Ba3SrAu2O in C2/m, +1% uniaxial deformation along [010] | vdW-DF-cx | DOS near EF (about ±0.2 eV) 0.743 states/eV per atom
YPd2Al in P63/mmc, +2% biaxial strain in the (0001) plane | r2SCAN+D3(BJ) | DOS near EF (about ±0.2 eV) 0.539 states/eV per atom | mean biaxial stress (tension positive) 3.859 GPa
URuGa in P-62m, +1.5% uniaxial deformation along [0001] | DFT (PBEsol) | DOS near EF (about ±0.2 eV) 1.774 states/eV per atom | degree of spin polarisation around EF 51.43 % | largest local spin magnetic moment μ_spin 1.310 μB | strain energy Es 1.078 meV per atom | stress along the uniaxial loading direction (positive for tension) 1.663 GPa
SrCu2GeSb2 in P-3m1, -1% biaxial strain in the (0001) plane | vdW-DF-C09 | DOS near EF (about ±0.2 eV) 0.115 states/eV per atom